First-principles data

crystal	symmetry	theory	result
Pa2ClF8	C2/m	DFT (r2SCAN)	net magnetization 0.052 T; P(E_F) 100 %
Rb2NaYbF6	R-3, No. 148	DFT (r2SCAN)	formation energy per atom -3.47 eV/atom
LaRuSn	Pnma	DFT (r2SCAN)	volume per atom 23.2 Å³/atom
SrMgIn6	Amm2, No. 38	DFT (r2SCAN)	400–700 nm absorption cross section per volume of a sphere in water in the small-particle limit 11 μm²/μm³; 700–1350 nm absorption cross section per volume of a sphere in water in the small-particle limit 2.6 μm²/μm³
PdAg5	Immm, No. 71	DFT (r2SCAN)	average partial charge on palladium by Bader partitioning -0.24 e; average partial charge on silver by Bader partitioning 0.05 e
europium monosilicide	Cmcm, No. 63	DFT (r2SCAN)	log-log slope of magnetic moment versus volume 0.02; bulk modulus under hydrostatic loading 54.0 GPa
NiVTe	P-3m1, No. 164	r2SCAN+rVV10	V_zz at the Ni nucleus -1.96 ×10²¹ V/m²; asymmetry parameter of the electric field gradient at Ni 0.00; abs(C_Q) for Ni 7.66 MHz; Ni NQR frequency ν_NQR (highest line) 3.83 MHz; V_zz at the V nucleus 6.49 ×10²¹ V/m²; asymmetry parameter of the electric field gradient at V 0.00
YMnRuC2	I-4m2	DFT (r2SCAN)	ε′(633 nm) 2.8; imaginary part of the dielectric constant at a wavelength of 633 nm 19
BaAuIn2Ga	I4mm, No. 107	DFT (r2SCAN)	400–700 nm absorption cross section per volume of a sphere in water in the small-particle limit 16 μm²/μm³; 700–1350 nm absorption cross section per volume of a sphere in water in the small-particle limit 5.8 μm²/μm³
ordered Ba0.5Sr0.5Au2	Immm, No. 71	DFT (r2SCAN)	average QTAIM atomic volume of Ba 25.5 Å^3; average QTAIM atomic volume of Sr 19.5 Å^3; average QTAIM atomic volume of Au 29.1 Å^3
KZnBr3·2H2O	P21/c, No. 14	DFT (r2SCAN)	NN O–H separation 0.97 Å; NN Zn–O separation 2.03 Å; NN Zn–Br separation 2.37 Å; NN K–O separation 2.77 Å
Pb2CuO2IBr	Cm, No. 8	hybrid DFT (HSE06)	calculated minimum direct band gap 1.84 eV